Calculated properties

Formula, Symmetry, Case, Method, Result
tetragonal (P42/nmc) ZrO₂:Co with Co at a cation-site fraction of 3.12% and compensating V_O at an O-site fraction of 1.56%, -, "cell and ions relaxed to zero stress, single Zr₃₁CoO₆₃ SQS cell", r²SCAN+rVV10, mean atomic charge of Co from Bader analysis 1.37 e; mean atomic charge of Zr from Bader analysis 2.69 e; mean atomic charge of O from Bader analysis -1.35 e
monoclinic (P21/c) Hf0.5Zr0.5O2 with Co on 3.12% of the cation sites and compensating vacancies on 1.56% of the O sites, -, "stress-free, one quasi-random Zr16Hf15CoO63 cell", r²SCAN+rVV10, mean atomic charge of Co from Bader analysis 1.36 e; mean atomic charge of Hf from Bader analysis 2.72 e; mean atomic charge of Zr from Bader analysis 2.68 e; mean atomic charge of O from Bader analysis -1.35 e
monoclinic (P21/c) Hf0.5Zr0.5O2 with Co on 9.38% of the cation sites and compensating vacancies on 4.69% of the O sites, -, "stress-free, one quasi-random Zr15Hf14Co3O61 cell", r²SCAN+rVV10, mean atomic charge of Co from Bader analysis 1.37 e; mean atomic charge of Hf from Bader analysis 2.71 e; mean atomic charge of Zr from Bader analysis 2.68 e; mean atomic charge of O from Bader analysis -1.35 e
CoSi2, Fm-3m, -, r2SCAN, ⟨q_Bader⟩ (Co) -1.16 e; ⟨q_Bader⟩ (Si) 0.58 e